Calculated properties

According to HSE06 ΔSCF on r2SCAN+rVV10 geometries, a C atom (in C9H17N2O3Zr; bonded to H, 2 C and Zr; C-C 1.42 to 1.49 Å, C-Zr 2.43 Å; one of 2 alike) of the adsorbed product of the step O-Zr(C5H5)(NMe2)2* + O3 → O-Zr(NMe2)2(C5H5O3)* (earlier: ZrCp(NMe2)3 binds at O-H and loses NMe2 as HNMe2) on α-cristobalite SiO₂(101) with 4.9 Q³ silanols/nm² (adsorbed at an areal density of 0.61/nm²) (remark: not checked against measurements; the product may have lower forms) has a carbon 1s core-level binding-energy shift relative to carbon bonded to H, 2 carbon and Zr in gaseous cyclopentadienyltris(dimethylamino)zirconium of -0.04 eV. According to r2SCAN ΔSCF on r2SCAN+rVV10 geometries, a C atom (in C11H19O2; bonded to 4 C; one of 2 alike) of reacted 2,2,6,6-tetramethyl-3,5-heptanedione (enol) (split into C11H19O2 (on Hf) and H (on O)) on monoclinic HfO₂(1̄11) hydroxylated to 2.3 bridged and 2.3 terminal OH groups/nm² (adsorbed at an areal density of 0.57/nm²) (remark: not checked against measurements; other products may be lower) has a core-level C 1s binding-energy shift (relative to C bonded to 4 C in gaseous Hthd, a mean over 2 such atoms) of -0.31 eV, an initial-state part of the C 1s shift (relative to C bonded to 4 C in gaseous Hthd, a mean over 2 such atoms) of 0.63 eV and a final-state (screening) part of the C 1s shift (relative to C bonded to 4 C in gaseous Hthd, a mean over 2 such atoms) of -0.94 eV. According to PBEsol ΔSCF on r2SCAN+rVV10 geometries, a C atom (in CH3; bonded to 3 H, and to Ru of the surface) of reacted Hf(MeCp)2Me(OMe) (split into C13H17HfO (on O) and CH3 (on Ru)) on (0001) face of ruthenium with 25% of its hcp hollows filled by oxygen in a 2×2 superstructure (adsorbed at an areal density of 0.57/nm²) (remark: not checked against measurements; other products may be lower) has a core-level C 1s binding-energy shift (relative to C bonded to 3 H and Hf in gaseous Hf(MeCp)2Me(OMe), after adding the adsorbate-free surface's work function) of -0.32 eV. At the r2SCAN ΔSCF on r2SCAN+rVV10 geometries level, a C atom (bonded to H, 2 C and Zr; one of 5 alike) of intact adsorbed ZrCp(NMe2)3 on amorphous Al₂O₃ bearing 7.2 OH groups per square nanometer (adsorbed at an areal density of 0.45/nm²) (remark: not checked against measurements; one small patch, and a learned potential made the glass; the surface is metastable, as it has a lower form; at best metastable, as a reacted form is lower; a bond of the surface opens) shows a carbon 1s core-level binding-energy shift relative to carbon bonded to H, 2 carbon and Zr in gaseous cyclopentadienyltris(dimethylamino)zirconium of 0.41 eV, an initial-state part of the C 1s shift (relative to C bonded to H, 2 C and Zr in gaseous ZrCp(NMe2)3) of 0.97 eV and a final-state (screening) part of the C 1s shift (relative to C bonded to H, 2 C and Zr in gaseous ZrCp(NMe2)3) of -0.56 eV. According to PBEsol ΔSCF on r2SCAN+rVV10 geometries, a C atom (bonded to 3 H and N; C-N 1.48 Å; one of 4 alike) of intact adsorbed ZrCp(NMe2)3 on bare (0001)-oriented β-Si₃N₄ surface (adsorbed at an areal density of 0.67/nm²) (remark: not checked against measurements; the surface is metastable, as it has a lower form; partly dissociated, with a bond stretched by over 18%) has a C 1s XPS peak shift on the binding-energy scale, referenced to the C site bonded to 3 H and N in the gas-phase ZrCp(NMe2)3 precursor of -0.17 eV. At the r2SCAN ΔSCF level, Sc on Si's site next to Si on C's site in 4H-SiC (P63mc) (4H polytype, charge +3, on the Si site with 4 C at 1.88 to 1.89 Å and the C site with 4 Si at 1.89 Å, atom: C with 5 Si at 1.91 to 2.00 Å, 1.9 Å from the defect) (remark: such values missed their lab check) shows a C 1s core-level shift relative to the same site in the perfect crystal of 2.08 eV, a ΔEB(C 1s) relative to the perfect-crystal C site average of 2.11 eV, an initial-state component of the carbon 1s XPS chemical shift, referenced to the same crystallographic site in the defect-free host of 2.28 eV and a core-hole screening component of the carbon 1s XPS chemical shift vs. the same crystallographic site in the defect-free crystal of -0.20 eV.